Experimentally, Fe0.8Ni0.2 (alloy, ε (hcp), P63/mmc) has a bulk modulus of 171.8 GPa (high-pressure phase, extrapolated to zero pressure, diamond-anvil XRD). Within EAM (force field), Fe₄Ni in I4/m, #87 is found to have a compression modulus of 212 GPa.
Within DFT-LDA, SnGe₂Si₃C₆ in P6̄2m, #189 is found to have a harmonic mean of the directional hole effective masses of 0.512 m₀ and a maximum zone-centre vibrational frequency of the computational cell of 1034 cm^-1.
Within DFT-LDA, a 2D sheet of TaMoS₄ in Pm, #6 (2 layers) (remark: doubtful: the average over energy may be far from the value at the Fermi level itself, and can even change the other way) is found to have a density of states within about 0.2 eV of the Fermi energy of 0.447 states/eV per atom.
CrMoCN in P3m1 was studied in PET-OMat-S (machine-learned potential), where its modulus of rigidity (Hill average) equals 195.7 GPa, its Young's modulus (Voigt–Reuss–Hill average) equals 482.9 GPa, its C11 equals 471.3 GPa, its C12 equals 132.6 GPa, its C13 equals 226.5 GPa and its C33 equals 697.8 GPa.
Within DFT (PBE), LaNiBN(100) surface in P4/nmm, #129 (5.6 Å film) is found to have a density of states within about 0.2 eV of the Fermi energy of 0.527 states/eV per atom.
As measured, bulk Sb2S3 (orthorhombic, Pnma) has a band gap of 1.7 eV (300 K). A 2D sheet of Sb₂S₃ in R3̄m, #166 (3 layers) was studied in optB88-vdW, where its theoretical band gap equals 0.43 eV.
CdHgS₂(112̄0) surface in R3m, #160 (6.2 Å film) was studied in HSE06@PBE, where its theoretical band gap equals 2.17 eV.
Within DFT (PBE), Na₄H₃F(110) surface in P4/mmm, #123 (4.8 Å film) is found to have an electron affinity (EA) of 0.99 eV.
Measurements on bulk AlAs (F-43m) find a smallest direct gap of 3.0 eV (approximate). Within vdW-DF-C09, zinc-blende AlAs(110) surface (12.2 Å film) is found to have a theoretical Eg (direct) of 1.632 eV.
2H-BaMnO3 in P63/mmc was studied in DFT (PBE), where its magnetic moment equals 0.60 μ_B/atom.
A 2D sheet of Sb₂Te₃ in Pnma, #62 (1 layer) was studied in HSE03, where its theoretical Eg (direct) equals 1.094 eV.
Within DFT (PBE), Na2Bi2SO3 in Imm2 (remark: doubtful: the cell and its end members may not have kept one structure) is found to have a ΔE_mix vs. I41/amd NaBiS₂ and I41/amd NaBiO₂ of 65.95 meV/atom.
KInSe₂ in I4̄2d, #122 was studied in DFT (PBE), where its maximum zone-centre vibrational frequency of the computational cell equals 208.7 cm^-1.
Within hybrid DFT (HSE06), cubic Na₃Bi(110) surface (8.1 Å film) (remark: doubtful) is found to have a work function Φ of 3.64 eV.
VRu2IrO8 in Pm was studied in DFT (r2SCAN), where its theoretical band gap equals 0.00 eV.
Within DFT (PBE), Si₂GeC in P4̄m2, #115 is found to have a V/N of 15.3 A^3/atom.